DFT results

Task: estimate the PBEsol on HSE06 geometries result for a nearest-neighbor Cl_{O}–Y_{Al} pair in sapphire (Al2O3) (0 charge state, S = 1/2, symmetry close to C1) (remark: this charge is never the stable one).
Answer: net spin on all the Al atoms 0.26 electrons, net spin on all the Cl atoms 0.05 electrons, net spin on all the O atoms 0.45 electrons and net spin on all the Y atoms 0.25 electrons

Task: estimate the DD-PBE0 on HSE06 geometries result for a nearest-neighbor Mg_{Al}–H_{i} pair in wurtzite AlN (charge state -1, total spin 1/2, point group approx. Cs) (remark: this charge is never the stable one).
Answer: net spin on all the Al atoms 0.08 electrons, net spin on all the H atoms 0.53 electrons, net spin on all the Mg atoms 0.00 electrons and net spin on all the N atoms 0.40 electrons